Relaxed structures from a DFT study of interstitial Zn at the Al core of the 30° Shockley partial in AlP (F-43m)

They can include metastable forms and reference structures, such as a clean host or a free molecule. Learned potentials proposed many of the starting structures, and made any amorphous part.

The defect in the perfect supercell (Al288P288Zn), relaxed in r2SCAN:
577
Lattice="20.1282 -18.9771 0 20.1282 18.9771 0 0 0 15.4947" pbc="T T T"
Al 20.17 -18.932 0.048
P 20.134 -16.58 0.001
Al 22.379 -15.801 0.002
P 15.651 -13.434 0
P 22.369 -13.433 0.001
Al 17.889 -12.646 0.001
Al 24.608 -12.644 0.002
P 11.181 -10.278 -0.001
P 17.891 -10.276 0
P 24.602 -10.274 0.001
Al 13.417 -9.485 -0.001
Al 20.128 -9.486 0
Al 26.839 -9.486 0
P 13.418 -7.114 0.001
P 20.127 -7.115 0.001
P 26.837 -7.115 0
Al 8.948 -6.325 0.001
Al 15.654 -6.324 0
Al 22.363 -6.325 0.001
Al 29.073 -6.325 0
P 8.949 -3.953 0.002
P 15.655 -3.953 0.001
P 22.363 -3.953 0
P 29.07 -3.953 -0.001
P 35.761 -3.967 0.001
Al 4.496 -3.164 0.007
Al 11.185 -3.161 0.001
Al 17.891 -3.162 0.001
Al 24.599 -3.163 0
Al 31.304 -3.163 -0.001
P 4.506 -0.793 0.02
P 11.187 -0.79 0.002
P 17.892 -0.791 0.001
P 24.598 -0.791 -0.001
P 38.003 -0.777 0.02
Al 6.735 0.003 0.008
Al 13.422 0 0.002
Al 20.128 -0.001 0
Al 26.834 0 -0.001
Al 33.53 0.006 0.001
P 6.716 2.375 0.002
P 13.421 2.372 0.002
P 20.128 2.371 0
P 26.835 2.372 -0.001
Al 8.952 3.166 0.003
Al 15.657 3.16 0.001
Al 22.364 3.16 0
Al 35.771 3.175 0.002
P 8.948 5.537 0.002
P 15.655 5.532 0.001
P 22.365 5.532 0
P 29.072 5.536 -0.001
Al 11.184 6.324 0.001
Al 17.891 6.319 0.002
Al 24.601 6.323 0
P 11.18 8.696 0.001
P 17.892 8.692 0
P 24.601 8.696 0.001
Al 13.415 9.481 0.001
Al 20.133 9.468 0.005
Al 26.837 9.487 0
P 20.141 11.838 0.015
P 13.413 11.855 0
P 26.839 11.861 0.001
Al 15.648 12.633 0.002
Al 22.375 12.634 0.005
P 22.386 15.012 0.018
Al 17.861 15.764 0.051
Al 19.009 -15.801 1.946
P 19.009 -13.434 1.938
P 25.721 -13.44 1.939
Al 14.531 -12.644 1.937
Al 21.248 -12.646 1.938
P 14.535 -10.274 1.936
P 21.246 -10.276 1.938
P 27.955 -10.279 1.937
Al 10.063 -9.487 1.937
Al 16.771 -9.485 1.937
Al 23.483 -9.486 1.938
P 10.064 -7.115 1.937
P 16.772 -7.114 1.937
P 23.482 -7.115 1.937
P 30.189 -7.117 1.937
Al 12.3 -6.323 1.937
Al 19.009 -6.324 1.938
Al 25.718 -6.325 1.937
Al 32.423 -6.329 1.937
P 5.601 -3.955 1.944
P 12.302 -3.951 1.938
P 19.009 -3.953 1.937
P 25.716 -3.953 1.936
P 32.42 -3.956 1.937
Al 7.837 -3.161 1.941
Al 14.538 -3.162 1.938
Al 21.245 -3.163 1.937
Al 27.951 -3.162 1.936
Al 34.651 -3.167 1.946
P 7.844 -0.789 1.946
P 14.54 -0.79 1.938
P 21.245 -0.791 1.937
P 27.95 -0.791 1.935
P 34.644 -0.795 1.936
Al 3.375 0.006 1.945
Al 10.077 0.002 1.943
Al 16.775 -0.001 1.938
Al 23.48 -0.001 1.935
Al 30.183 0.003 1.937
P 3.361 2.375 1.938
P 10.069 2.374 1.939
P 16.774 2.371 1.938
P 23.482 2.37 1.936
P 30.188 2.373 1.934
P 36.898 2.39 1.937
Al 5.601 3.167 1.938
Al 12.304 3.163 1.938
Al 19.01 3.16 1.937
Al 25.716 3.162 1.936
Al 32.421 3.167 1.936
P 12.302 5.535 1.938
P 19.01 5.531 1.938
P 25.718 5.534 1.936
P 32.426 5.537 1.935
Al 7.83 6.326 1.938
Al 14.538 6.323 1.938
Al 21.248 6.315 1.94
Al 27.953 6.326 1.935
P 14.536 8.696 1.937
P 21.249 8.686 1.943
P 27.955 8.698 1.936
Al 10.063 9.488 1.938
Al 16.773 9.48 1.937
Al 23.484 9.481 1.94
P 16.773 11.855 1.937
P 23.488 11.854 1.943
Al 19.011 12.633 1.943
Al 25.725 12.649 1.941
Al 21.255 15.81 1.943
P 1.137 -0.794 1.955
Al 36.854 0.031 1.997
P 19.02 15.01 1.953
Al 20.13 -18.971 3.883
P 20.13 -16.602 3.875
Al 22.369 -15.811 3.875
P 15.649 -13.433 3.874
P 22.365 -13.44 3.874
Al 17.887 -12.646 3.875
Al 24.602 -12.65 3.875
P 11.181 -10.277 3.873
P 17.89 -10.276 3.874
P 24.6 -10.278 3.874
Al 13.416 -9.484 3.872
Al 20.126 -9.486 3.874
Al 26.837 -9.488 3.874
P 13.418 -7.113 3.874
P 20.127 -7.115 3.874
P 26.835 -7.116 3.874
Al 8.949 -6.326 3.875
Al 15.655 -6.324 3.874
Al 22.363 -6.325 3.874
Al 29.071 -6.325 3.874
P 8.951 -3.954 3.877
P 15.656 -3.952 3.875
P 22.362 -3.954 3.874
P 29.069 -3.953 3.873
P 35.781 -3.956 3.873
Al 4.479 -3.163 3.877
Al 11.187 -3.161 3.877
Al 17.892 -3.162 3.874
Al 24.598 -3.163 3.873
Al 31.303 -3.161 3.874
P 4.483 -0.79 3.88
P 11.191 -0.79 3.878
P 17.893 -0.791 3.875
P 24.596 -0.792 3.872
P 31.299 -0.789 3.873
P 38.024 -0.795 3.877
Al 6.721 0.003 3.878
Al 13.425 0.001 3.876
Al 20.128 -0.001 3.874
Al 26.831 0 3.871
Al 33.532 0.001 3.874
P 6.714 2.374 3.876
P 13.422 2.373 3.875
P 20.129 2.37 3.874
P 26.834 2.372 3.872
P 33.542 2.374 3.87
Al 8.95 3.164 3.875
Al 15.657 3.162 3.875
Al 22.366 3.158 3.874
Al 29.069 3.164 3.871
Al 35.776 3.174 3.875
P 8.947 5.536 3.875
P 15.656 5.534 3.875
P 22.367 5.529 3.876
P 29.071 5.536 3.872
Al 11.184 6.326 3.875
Al 17.893 6.322 3.874
Al 24.602 6.322 3.875
Al 31.307 6.328 3.871
P 11.182 8.698 3.874
P 17.892 8.695 3.874
P 24.603 8.694 3.876
Al 13.418 9.487 3.874
Al 20.129 9.479 3.877
Al 26.839 9.487 3.875
P 13.417 11.86 3.873
P 20.132 11.854 3.878
P 26.84 11.859 3.877
Al 15.653 12.647 3.874
Al 22.368 12.647 3.876
P 22.369 15.022 3.878
Al 17.886 15.809 3.881
Al 19.004 -15.808 5.809
P 19.008 -13.439 5.81
P 25.72 -13.441 5.812
Al 14.528 -12.638 5.807
Al 21.245 -12.649 5.811
P 14.534 -10.27 5.809
P 21.245 -10.278 5.811
P 27.955 -10.279 5.811
Al 10.064 -9.487 5.81
Al 16.771 -9.483 5.811
Al 23.482 -9.488 5.811
P 10.066 -7.116 5.811
P 16.773 -7.113 5.811
P 23.48 -7.116 5.811
P 30.19 -7.116 5.81
Al 12.301 -6.323 5.811
Al 19.009 -6.324 5.811
Al 25.716 -6.326 5.81
Al 32.425 -6.325 5.81
P 5.595 -3.953 5.813
P 12.304 -3.952 5.812
P 19.009 -3.953 5.811
P 25.714 -3.955 5.81
P 32.424 -3.953 5.808
Al 7.833 -3.162 5.813
Al 14.54 -3.161 5.812
Al 21.245 -3.163 5.811
Al 27.948 -3.163 5.809
Al 34.656 -3.16 5.807
P 1.122 -0.79 5.812
P 7.835 -0.79 5.814
P 14.542 -0.79 5.812
P 21.245 -0.792 5.811
P 27.944 -0.792 5.808
P 34.66 -0.789 5.804
Al 3.361 0.003 5.812
Al 10.071 0.001 5.813
Al 16.777 0 5.812
Al 23.48 -0.002 5.81
Al 30.174 0.003 5.805
Al 36.893 0.007 5.804
P 3.357 2.374 5.811
P 10.067 2.373 5.812
P 16.776 2.372 5.811
P 23.483 2.369 5.811
P 30.186 2.374 5.807
P 36.898 2.377 5.804
Al 5.595 3.164 5.811
Al 12.304 3.163 5.812
Al 19.011 3.161 5.811
Al 25.717 3.161 5.809
Al 32.42 3.168 5.806
P 12.302 5.535 5.811
P 19.011 5.533 5.811
P 25.72 5.533 5.811
P 32.424 5.539 5.808
Al 7.829 6.327 5.811
Al 14.538 6.324 5.811
Al 21.248 6.321 5.811
Al 27.954 6.326 5.81
P 14.536 8.697 5.811
P 21.249 8.693 5.812
P 27.956 8.698 5.811
Al 10.063 9.488 5.81
Al 16.773 9.485 5.81
Al 23.484 9.485 5.811
P 16.773 11.859 5.809
P 23.485 11.859 5.812
Al 19.009 12.646 5.811
Al 25.722 12.651 5.812
P 19.011 15.021 5.811
Al 21.246 15.815 5.813
Al 20.126 -18.97 7.741
P 20.128 -16.601 7.744
Al 22.367 -15.811 7.746
P 15.648 -13.43 7.74
P 22.364 -13.44 7.747
Al 17.887 -12.646 7.744
Al 24.602 -12.649 7.748
P 11.181 -10.278 7.747
P 17.89 -10.275 7.747
P 24.6 -10.278 7.748
Al 13.417 -9.483 7.747
Al 20.127 -9.486 7.747
Al 26.837 -9.488 7.748
P 13.418 -7.113 7.748
P 20.127 -7.115 7.748
P 26.835 -7.117 7.747
Al 8.948 -6.325 7.748
Al 15.655 -6.324 7.748
Al 22.363 -6.325 7.748
Al 29.071 -6.325 7.746
P 8.95 -3.954 7.748
P 15.656 -3.952 7.749
P 22.363 -3.954 7.748
P 29.067 -3.954 7.744
P 35.78 -3.954 7.742
Al 4.478 -3.162 7.75
Al 11.186 -3.161 7.748
Al 17.892 -3.162 7.749
Al 24.598 -3.163 7.747
Al 31.301 -3.161 7.742
P 4.479 -0.79 7.747
P 11.189 -0.79 7.748
P 17.893 -0.791 7.749
P 24.597 -0.792 7.747
P 31.293 -0.789 7.737
P 38.019 -0.788 7.73
Al 6.717 0.002 7.748
Al 13.424 0.001 7.749
Al 20.129 -0.001 7.748
Al 26.832 -0.001 7.746
Al 33.526 0.003 7.73
P 6.712 2.373 7.748
P 13.422 2.373 7.748
P 20.129 2.371 7.747
P 26.835 2.371 7.746
P 33.541 2.375 7.74
Al 8.95 3.164 7.749
Al 15.658 3.162 7.748
Al 22.365 3.159 7.747
Al 29.071 3.164 7.745
Al 35.774 3.178 7.733
P 8.947 5.536 7.748
P 15.656 5.535 7.748
P 22.366 5.531 7.747
P 29.072 5.536 7.746
Al 11.183 6.326 7.748
Al 17.892 6.323 7.747
Al 24.602 6.323 7.747
Al 31.308 6.327 7.745
P 11.182 8.698 7.747
P 17.892 8.696 7.747
P 24.603 8.696 7.747
Al 13.418 9.487 7.747
Al 20.129 9.482 7.747
Al 26.839 9.487 7.747
P 13.417 11.861 7.746
P 20.13 11.856 7.746
P 26.84 11.86 7.748
Al 15.653 12.649 7.744
Al 22.366 12.647 7.749
P 22.367 15.022 7.748
Al 17.885 15.816 7.739
Al 36.83 0.046 9.592
Al 19.006 -15.8 9.672
P 19.009 -13.433 9.681
P 25.72 -13.44 9.685
Al 14.53 -12.643 9.679
Al 21.247 -12.645 9.683
P 14.535 -10.273 9.683
P 21.246 -10.275 9.684
P 27.955 -10.279 9.684
Al 10.064 -9.487 9.684
Al 16.771 -9.485 9.683
Al 23.483 -9.486 9.684
P 10.065 -7.116 9.685
P 16.773 -7.114 9.685
P 23.481 -7.115 9.685
P 30.188 -7.117 9.683
Al 12.301 -6.323 9.685
Al 19.009 -6.324 9.685
Al 25.717 -6.325 9.684
Al 32.422 -6.328 9.681
P 5.598 -3.954 9.684
P 12.302 -3.952 9.686
P 19.009 -3.953 9.685
P 25.716 -3.954 9.684
P 32.417 -3.956 9.679
Al 7.835 -3.162 9.684
Al 14.538 -3.162 9.686
Al 21.245 -3.163 9.685
Al 27.951 -3.163 9.682
Al 34.647 -3.164 9.669
P 1.129 -0.793 9.671
P 7.839 -0.791 9.682
P 14.54 -0.79 9.686
P 21.245 -0.791 9.685
P 27.949 -0.791 9.682
P 34.63 -0.793 9.666
Al 3.368 0.006 9.682
Al 10.074 0.001 9.684
Al 16.775 -0.001 9.685
Al 23.48 -0.001 9.684
Al 30.181 0.002 9.677
P 3.359 2.376 9.683
P 10.068 2.373 9.684
P 16.775 2.371 9.685
P 23.482 2.37 9.684
P 30.188 2.373 9.681
P 36.894 2.4 9.669
Al 5.599 3.167 9.685
Al 12.304 3.163 9.685
Al 19.011 3.16 9.684
Al 25.717 3.162 9.683
Al 32.421 3.167 9.676
P 12.301 5.535 9.685
P 19.011 5.532 9.684
P 25.719 5.534 9.684
P 32.426 5.538 9.682
Al 7.829 6.326 9.685
Al 14.538 6.324 9.684
Al 21.248 6.318 9.683
Al 27.954 6.326 9.683
P 14.536 8.696 9.684
P 21.25 8.69 9.681
P 27.956 8.698 9.684
Al 10.062 9.488 9.684
Al 16.772 9.482 9.684
Al 23.485 9.483 9.684
P 16.772 11.857 9.681
P 23.486 11.857 9.683
Al 19.008 12.639 9.68
Al 25.724 12.65 9.685
P 19.016 15.017 9.669
Al 21.25 15.813 9.68
Al 20.155 -18.937 11.579
P 20.131 -16.581 11.616
Al 22.377 -15.801 11.618
P 15.65 -13.432 11.616
P 22.367 -13.434 11.62
Al 17.889 -12.646 11.618
Al 24.605 -12.646 11.622
P 11.181 -10.278 11.621
P 17.89 -10.276 11.621
P 24.602 -10.276 11.621
Al 13.417 -9.485 11.621
Al 20.128 -9.486 11.621
Al 26.839 -9.486 11.621
P 13.418 -7.114 11.622
P 20.127 -7.115 11.622
P 26.836 -7.115 11.621
Al 8.948 -6.325 11.622
Al 15.655 -6.324 11.622
Al 22.364 -6.325 11.621
Al 29.072 -6.326 11.62
P 8.949 -3.953 11.623
P 15.655 -3.953 11.622
P 22.363 -3.953 11.621
P 29.07 -3.953 11.619
P 35.758 -3.965 11.612
Al 4.489 -3.162 11.62
Al 11.185 -3.161 11.623
Al 17.892 -3.163 11.622
Al 24.599 -3.163 11.621
Al 31.304 -3.162 11.617
P 4.497 -0.788 11.611
P 11.186 -0.79 11.622
P 17.892 -0.791 11.622
P 24.598 -0.792 11.621
P 31.298 -0.79 11.615
P 37.978 -0.765 11.563
Al 6.729 0.006 11.619
Al 13.422 0 11.622
Al 20.128 -0.001 11.622
Al 26.834 0 11.619
Al 33.527 0.006 11.608
P 6.717 2.376 11.621
P 13.42 2.372 11.622
P 20.128 2.371 11.621
P 26.835 2.372 11.62
P 33.541 2.376 11.615
Al 8.952 3.165 11.621
Al 15.656 3.161 11.622
Al 22.365 3.16 11.621
Al 29.07 3.163 11.618
Al 35.771 3.178 11.609
P 8.947 5.537 11.622
P 15.655 5.532 11.621
P 22.365 5.532 11.621
P 29.072 5.536 11.62
Al 11.183 6.325 11.622
Al 17.892 6.32 11.62
Al 24.601 6.323 11.621
Al 31.308 6.328 11.619
P 11.18 8.696 11.621
P 17.891 8.692 11.62
P 24.602 8.696 11.621
Al 13.416 9.482 11.621
Al 20.13 9.472 11.618
Al 26.839 9.487 11.621
P 20.135 11.845 11.611
P 13.411 11.855 11.619
P 26.839 11.86 11.622
Al 15.645 12.635 11.615
Al 22.371 12.64 11.621
P 22.378 15.017 11.608
Al 17.857 15.774 11.574
Al 36.831 0.047 13.545
Zn 19.03 17.392 13.53
Al 19.01 -15.802 13.555
P 19.009 -13.436 13.557
P 25.728 -13.431 13.56
Al 14.532 -12.645 13.556
Al 21.248 -12.647 13.558
P 14.536 -10.275 13.557
P 21.247 -10.276 13.558
P 27.958 -10.274 13.558
Al 10.063 -9.487 13.557
Al 16.772 -9.485 13.558
Al 23.484 -9.486 13.558
P 10.064 -7.115 13.559
P 16.773 -7.115 13.559
P 23.481 -7.115 13.558
P 30.19 -7.116 13.558
Al 12.3 -6.323 13.559
Al 19.009 -6.324 13.559
Al 25.718 -6.325 13.558
Al 32.425 -6.328 13.558
P 5.597 -3.953 13.559
P 12.302 -3.952 13.559
P 19.009 -3.953 13.559
P 25.717 -3.954 13.557
P 32.422 -3.955 13.556
Al 7.836 -3.16 13.56
Al 14.538 -3.162 13.559
Al 21.245 -3.163 13.558
Al 27.951 -3.162 13.557
Al 34.652 -3.168 13.553
P 1.196 -0.764 13.563
P 7.836 -0.789 13.559
P 14.539 -0.79 13.559
P 21.245 -0.791 13.558
P 27.951 -0.791 13.556
P 34.636 -0.794 13.551
Al 3.478 0.046 13.568
Al 10.072 0 13.559
Al 16.774 -0.001 13.559
Al 23.481 -0.001 13.558
Al 30.183 0.002 13.554
P 3.372 2.4 13.556
P 10.066 2.372 13.559
P 16.774 2.371 13.558
P 23.482 2.371 13.558
P 30.188 2.373 13.555
P 36.895 2.399 13.552
Al 5.609 3.177 13.558
Al 12.303 3.16 13.56
Al 19.01 3.16 13.558
Al 25.717 3.162 13.557
Al 32.422 3.167 13.553
P 12.299 5.531 13.558
P 19.01 5.532 13.558
P 25.719 5.534 13.557
P 32.426 5.537 13.556
Al 7.835 6.333 13.56
Al 14.534 6.316 13.559
Al 21.247 6.319 13.558
Al 27.954 6.326 13.557
P 14.529 8.687 13.559
P 21.248 8.691 13.557
P 27.955 8.698 13.558
Al 10.065 9.489 13.557
Al 16.765 9.469 13.557
Al 23.483 9.482 13.559
P 16.753 11.838 13.555
P 23.486 11.857 13.558
Al 19.005 12.536 13.565
Al 25.723 12.65 13.558
P 19.008 14.957 13.563
Al 21.307 15.776 13.564
P 31.3 -0.79 15.493
P 33.541 2.375 15.492
Al 29.07 3.164 15.493
Al 31.308 6.327 15.493
